rhombohedral MoSTe (space group R3m) by PBE+D3(BJ) → volume per atom 20.1 Å³ per atom